Within Boltzmann equation in the hybrid HSE06, CaFe2O4-type BaGd2O4 is found to have a share of the lattice thermal conductivity that is tunnelling between modes at 300 K by the Boltzmann equation in HSE06 of 10.31 % and a mean width of the phonons, as a share of their frequency, in HSE06 at 300 K of 2.9 %.
monoclinic ordered Ga1.5Al1.5O4 (Cm) was studied in Boltzmann equation in the hybrid HSE06, where its share of the lattice thermal conductivity that is tunnelling between modes at 300 K by the Boltzmann equation in HSE06 equals 1.63 %, its ratio of the best direction's lattice thermal conductivity to the worst's at 300 K by the Boltzmann equation in HSE06 equals 3.54, its lattice thermal conductivity in its worst direction at 300 K by the Boltzmann equation in HSE06 equals 8.47 W/(m K), its mean width of the phonons, as a share of their frequency, in HSE06 at 300 K equals 1.1 % and its mean lattice thermal conductivity in HSE06 at 300 K equals 18.11 W/(m K).